| formula | symmetry | case | functional | remark | result |
|---|---|---|---|---|---|
| α-quartz SiO₂ | - | oxygen self-interstitial (Oᵢ), net spin 1 μB at charge +1 and 0 μB at charge 0, in a metastable form at charge +1 | r²SCAN | such values missed their lab check | effective phonon energy (charge +1, along the +1/0 configuration coordinate) 30 meV; relaxation energy (charge 0, from the geometry of charge +1) 1.77 eV; Huang Rhys factor (charge 0, from the geometry of charge +1) 40; effective phonon energy (charge 0, along the +1/0 configuration coordinate) 38 meV; emission width at 0 K (electron capture at charge +1) 0.75 eV |
| wurtzite GaN | P63mc | interstitial F, net spin 1 μB at charge 0 and 0 μB at charge -1 | r²SCAN | one charge is never the lowest (negative U); such values missed their lab check | effective phonon energy (charge 0, along the 0/-1 configuration coordinate) 19 meV; relaxation energy (charge -1, from the geometry of charge 0) 1.89 eV; Huang Rhys factor (charge -1, from the geometry of charge 0) 45; effective phonon energy (charge -1, along the 0/-1 configuration coordinate) 40 meV |
| Si-I | - | nitrogen at a substitutional site (NSi), net spin 0 μB at charge +1 and 1 μB at charge 0 | r²SCAN | such values missed their lab check | effective phonon energy (charge +1, along the +1/0 configuration coordinate) 34 meV; relaxation energy (charge 0, from the geometry of charge +1) 0.26 eV; Huang Rhys factor (charge 0, from the geometry of charge +1) 13; effective phonon energy (charge 0, along the +1/0 configuration coordinate) 21 meV |
| 4H-SiC | - | beryllium-hydrogen pair (Be_Si–Hᵢ), on the quasi-cubic site of Si, net spin 1 μB at charge 0 and 0 μB at charge -1, in a metastable form at charge -1 | DD-r²SCAN | such values missed their lab check | effective phonon energy (charge 0, along the 0/-1 configuration coordinate) 49 meV; relaxation energy (charge -1, from the geometry of charge 0) 0.52 eV; Huang Rhys factor (charge -1, from the geometry of charge 0) 6.5; effective phonon energy (charge -1, along the 0/-1 configuration coordinate) 75 meV; emission width at 0 K (electron capture at charge 0) 0.51 eV |
| monoclinic HfO₂ | P2₁/c | vanadium-for-hafnium substitution, net spin 1 μB at charge +2 and 0 μB at charge +1 | r²SCAN | the same atoms are lower as another defect; one charge would lose its carrier to a band; such values missed their lab check | effective phonon energy (charge +2, along the +2/+1 configuration coordinate) 22 meV; relaxation energy (charge +1, from the geometry of charge +2) 1.02 eV; Huang Rhys factor (charge +1, from the geometry of charge +2) 32; effective phonon energy (charge +1, along the +2/+1 configuration coordinate) 26 meV; emission width at 0 K (electron capture at charge +2) 0.49 eV |
| β-Si₃N₄ | - | interstitial rhodium (Rhᵢ), net spin 1 μB at charge +2 and 2 μB at charge +1 | r²SCAN | such values missed their lab check | effective phonon energy (charge +2, along the +2/+1 configuration coordinate) 50 meV; relaxation energy (charge +1, from the geometry of charge +2) 0.87 eV; Huang Rhys factor (charge +1, from the geometry of charge +2) 15; effective phonon energy (charge +1, along the +2/+1 configuration coordinate) 49 meV; emission width at 0 K (electron capture at charge +2) 0.59 eV |
| bixbyite In2O3 | Ia-3 | Li on In's site, on the In site with 6 O neighbours at a mean 2.19 Å, net spin 1 μB at charge -1 and 0 μB at charge -2 | r²SCAN | one charge is never the lowest (negative U); such values missed their lab check | effective phonon energy (charge -1, along the -1/-2 configuration coordinate) 23 meV; relaxation energy (charge -2, from the geometry of charge -1) 0.86 eV; Huang Rhys factor (charge -2, from the geometry of charge -1) 24; effective phonon energy (charge -2, along the -1/-2 configuration coordinate) 30 meV |
| monoclinic InGaZnO₄ | P2/m | indium monovacancy (VIn), with its cations ordered, on the In site with 6 O neighbours at a mean 2.19 Å, net spin 2 μB at charge -1 and 1 μB at charge -2 | r²SCAN | one charge is never the lowest (negative U); such values missed their lab check | effective phonon energy (charge -1, along the -1/-2 configuration coordinate) 21 meV; relaxation energy (charge -2, from the geometry of charge -1) 0.39 eV; Huang Rhys factor (charge -2, from the geometry of charge -1) 8.6; effective phonon energy (charge -2, along the -1/-2 configuration coordinate) 26 meV; emission width at 0 K (electron capture at charge -1) 0.36 eV |
| alpha-Ge | - | carbon-hydrogen pair (C_Ge–Hᵢ), net spin 1 μB at charge 0 and 0 μB at charge -1, in a metastable form at charge 0 | DD-r²SCAN | it has rearranged away from the named sites; such values missed their lab check | effective phonon energy (charge 0, along the 0/-1 configuration coordinate) 12 meV; relaxation energy (charge -1, from the geometry of charge 0) 0.31 eV; Huang Rhys factor (charge -1, from the geometry of charge 0) 21; effective phonon energy (charge -1, along the 0/-1 configuration coordinate) 15 meV; emission width at 0 K (electron capture at charge 0) 0.16 eV |
| zinc-blende SiGe | F4̄3m | interstitial tungsten (Wᵢ), an ordered alloy, net spin 1 μB at charge +1 and 0 μB at charge 0 | r²SCAN | such values missed their lab check | effective phonon energy (charge +1, along the +1/0 configuration coordinate) 17 meV; relaxation energy (charge 0, from the geometry of charge +1) 0.08 eV; Huang Rhys factor (charge 0, from the geometry of charge +1) 4.1; effective phonon energy (charge 0, along the +1/0 configuration coordinate) 19 meV; emission width at 0 K (electron capture at charge +1) 0.09 eV |
| monoclinic ZrO₂ | - | cobalt-for-zirconium substitution (CoZr), net spin 4 μB at charge +1 and 5 μB at charge 0 | DD-r²SCAN | the same atoms are lower as another defect; the spin is unsure; such values missed their lab check | effective phonon energy (charge +1, along the +1/0 configuration coordinate) 38 meV; relaxation energy (charge 0, from the geometry of charge +1) 1.10 eV; Huang Rhys factor (charge 0, from the geometry of charge +1) 23; effective phonon energy (charge 0, along the +1/0 configuration coordinate) 42 meV; emission width at 0 K (electron capture at charge +1) 0.60 eV |
| monoclinic Ga₂O₃ | - | copper-for-gallium substitution (CuGa), on the Ga site with 6 O neighbours at a mean 2.00 Å, net spin 3 μB at charge +1 and 2 μB at charge 0 | HSE | such values missed their lab check | effective phonon energy (charge +1, along the +1/0 configuration coordinate) 34 meV; relaxation energy (charge 0, from the geometry of charge +1) 1.25 eV; Huang Rhys factor (charge 0, from the geometry of charge +1) 29; effective phonon energy (charge 0, along the +1/0 configuration coordinate) 38 meV; emission width at 0 K (electron capture at charge +1) 0.63 eV |
| monoclinic HfZrO₄ | Pc | copper-for-hafnium substitution (CuHf), net spin 3 μB at charge +2 and 4 μB at charge +1, in a metastable form at charge +1 | r²SCAN | the same atoms are lower as another defect; one charge is never the lowest (negative U); a lower electronic state was found; one charge would lose its carrier to a band; one vibration describes it poorly; such values missed their lab check | effective phonon energy (charge +2, along the +2/+1 configuration coordinate) 26 meV; Huang Rhys factor (charge +1, from the geometry of charge +2) 47; effective phonon energy (charge +1, along the +2/+1 configuration coordinate) 33 meV; emission width at 0 K (electron capture at charge +2) 0.40 eV |
| orthorhombic Si₂N₂O | Cmc2₁ | silicon monovacancy (VSi), net spin 1 μB at charge +1 and 0 μB at charge 0 | r²SCAN | such values missed their lab check | effective phonon energy (charge +1, along the +1/0 configuration coordinate) 40 meV; relaxation energy (charge 0, from the geometry of charge +1) 1.07 eV; Huang Rhys factor (charge 0, from the geometry of charge +1) 20; effective phonon energy (charge 0, along the +1/0 configuration coordinate) 45 meV; emission width at 0 K (electron capture at charge +1) 0.65 eV |